Computed values

Formula & System & Method & Result \\
\hline
layered hexagonal (held flat) AlN with Mg on 16.7% of the cation sites and Si on 16.7% of the cation sites & stress-free, one quasi-random Al32Mg8Si8N48 cell & r²SCAN+rVV10 & Bader charge of Al (average) 2.52 e; Bader charge of Mg (average) 1.71 e; Bader charge of Si (average) 3.15 e; Bader charge of N (average) -2.49 e \\
(Al, Nb)-codoped t-HfO2 (P42/nmc) with dopants on 3.12% and 3.12% of cation sites, respectively & cell and ions relaxed to zero stress, single Hf30AlNbO64 SQS cell & r²SCAN+rVV10 & Bader charge of Al (average) 2.59 e; Bader charge of Hf (average) 2.74 e; Bader charge of Nb (average) 2.86 e; Bader charge of O (average) -1.37 e \\
layered hexagonal Al0.67Sc0.33N alloyed with Ga (8.33% of the cation sublattice), flat layers imposed & pinned to the wurtzite polymorph's (0001) surface mesh, biaxial in-plane strain of -3%, cation disorder from a single Al28Sc16Ga4N48 SQS & r²SCAN+rVV10 & Bader charge of Al (average) 2.51 e; Bader charge of Sc (average) 1.84 e; Bader charge of Ga (average) 1.66 e; Bader charge of N (average) -2.22 e \\
polar o-Hf0.5Zr0.5O2 with 6.25% of the cations replaced by Al and 1.56% of the O sites left vacant as compensation & film orientation (111), +2% biaxial strain, Hf15Zr15Al2O63 simulation cell, one quasi-random structure & r²SCAN+rVV10 & Bader charge of Al (average) 2.59 e; Bader charge of Hf (average) 2.73 e; Bader charge of Zr (average) 2.69 e; Bader charge of O (average) -1.37 e \\
wurtzite-type AlN containing Ge at 6.25% of cation sites and charge-balancing cation vacancies at 2.08% of cation sites & cell and ions relaxed to zero stress, single Al44Ge3N48 SQS cell & r²SCAN+rVV10 & Bader charge of Al (average) 2.50 e; Bader charge of Ge (average) 2.08 e; Bader charge of N (average) -2.42 e \\
wurtzite Al0.75Sc0.25N with Zn on 6.25% of the cation sites and compensating vacancies on 2.08% of the N sites & stress-free, one quasi-random Al33Sc12Zn3N47 cell & r²SCAN+rVV10 & Bader charge of Al (average) 2.49 e; Bader charge of Sc (average) 1.89 e; Bader charge of Zn (average) 1.03 e; Bader charge of N (average) -2.29 e \\
layered hexagonal (held flat) Al0.75Sc0.25N with Ca on 18.8% of the cation sites and compensating vacancies on 6.25% of the N sites & stress-free, one quasi-random Al27Sc12Ca9N45 cell & r²SCAN+rVV10 & Bader charge of Al (average) 2.48 e; Bader charge of Ca (average) 1.42 e; Bader charge of Sc (average) 1.88 e; Bader charge of N (average) -2.27 e \\
zinc-blende-type AlN alloyed with Zn and Si at cation fractions of 4.17% and 4.17%, respectively & cell and ions relaxed to zero stress, single Al44Zn2Si2N48 SQS cell & r²SCAN+rVV10 & Bader charge of Al (average) 2.49 e; Bader charge of Si (average) 3.14 e; Bader charge of Zn (average) 1.07 e; Bader charge of N (average) -2.46 e \\
antipolar orthorhombic (Pbca) HfO2 with Al on 6.25% of the cation sites and compensating vacancies on 1.56% of the O sites & clamped to the polar phase's (111) plane at +1% biaxial strain, in its own lowest orientation, one quasi-random Hf30Al2O63 cell & r²SCAN+rVV10 & Bader charge of Al (average) 2.60 e; Bader charge of Hf (average) 2.73 e; Bader charge of O (average) -1.38 e \\
layered hexagonal (held flat) Al0.75Sc0.25N with Gd on 8.33% of the cation sites & stress-free, one quasi-random Al32Sc12Gd4N48 cell & r²SCAN+rVV10 & Bader charge of Al (average) 2.50 e; Bader charge of Gd (average) 1.85 e; Bader charge of Sc (average) 1.88 e; Bader charge of N (average) -2.29 e \\
wurtzite Al0.75Sc0.25N with Mg on 2.08% of the cation sites and O on 2.08% of the anion sites & cell and ions relaxed to zero stress, single Al35Sc12MgN47O SQS cell & r²SCAN+rVV10 & Bader charge of Al (average) 2.50 e; Bader charge of Sc (average) 1.89 e; Bader charge of Mg (average) 1.70 e; Bader charge of N (average) -2.34 e; Bader charge of O (average) -1.59 e \\
rock-salt AlN co-doped with 25 at.% Mg and 25 at.% Si (cation basis) & cell and ions relaxed to zero stress, single Al24Mg12Si12N48 SQS cell & r²SCAN+rVV10 & Bader charge of Al (average) 2.54 e; Bader charge of Si (average) 3.13 e; Bader charge of Mg (average) 1.71 e; Bader charge of N (average) -2.48 e \\
tetragonal P42/nmc phase of ZrO2 in which aluminum replaces 12.5% of the cations, filling consecutive cation planes normal to the polar phase's b axis one at a time, and 3.12% of the oxygen atoms are removed for charge balance & supercell of Zr28Al4O62, σij = 0 for all components & r²SCAN+rVV10 & Bader charge of Al (average) 2.58 e; Bader charge of Zr (average) 2.69 e; Bader charge of O (average) -1.38 e \\
Zn and Zr co-doped wurtzite AlN (8.33% and 8.33% of cation sites, respectively) & film orientation (0001), -2% biaxial strain, Al40Zn4Zr4N48 simulation cell, one quasi-random structure & r²SCAN+rVV10 & Bader charge of Al (average) 2.50 e; Bader charge of Zn (average) 1.09 e; Bader charge of Zr (average) 2.28 e; Bader charge of N (average) -2.36 e \\
Sc-doped wurtzite AlN with Sc on 41.7% of cation sites & film orientation (0001), 0% biaxial strain, Al28Sc20N48 simulation cell, one quasi-random structure & r²SCAN+rVV10 & Bader charge of Al (average) 2.49 e; Bader charge of Sc (average) 1.88 e; Bader charge of N (average) -2.24 e \\
Y-doped wurtzite AlN with Y on 16.7% of cation sites & film orientation (0001), 0% biaxial strain, Al40Y8N48 simulation cell, one quasi-random structure & r²SCAN+rVV10 & Bader charge of Al (average) 2.49 e; Bader charge of Y (average) 1.97 e; Bader charge of N (average) -2.40 e \\